First-principles data

GdTa3O9 [Pnma]; DFT-r2SCAN; d_NN(Ta–O): 1.93 Å; d_NN(Gd–O): 2.39 Å
Y3Mg3PdCuZn [P-6]; DFT-r2SCAN; bulk modulus B_0: 64 GPa
Rb2ZrW3O12 [C2]; DFT-r2SCAN; effective hole mass along a direction 9° from the a axis: 1.6 m₀; m_h* (∥ b): 5.8 m₀; valence-band hole effective mass at an angle of 9° to the reciprocal axis c*: 8.2 m₀
RuTe2 [Pa-3]; r2SCAN shifted to the HSE06 gap; n(0): 3.95; electronic dielectric constant: 15.6; RI at 589 nm: 4.93; threshold energy for direct absorption of 1 per micrometer: 1.21 eV; computed optical absorption onset relative to E_g: 0.47 eV; threshold energy for direct absorption of 10 per micrometer: 2.24 eV
Te2I2Br2 [P1]; r2SCAN+rVV10; computed E_g: 1.27 eV
hafnium pyroarsenate (HfAs2O7) [C2/c]; DFT-r2SCAN; cell volume per atom: 14.0 Å³ per atom
BaInIO6 [P312]; DFT-HSE06; computed E_g: 4.12 eV
C11H10O2 [P-1]; r2SCAN+rVV10; electron occupation of the 2p subshell per carbon atom: 2.7; C 2p-band center vs. VBM (occupied states): -5.00 eV; electron occupation of the 1s subshell per hydrogen atom: 0.7; H 1s-band center vs. VBM (occupied states): -5.35 eV; electron occupation of the 2p subshell per oxygen atom: 4.5; O 2p-band center vs. VBM (occupied states): -4.40 eV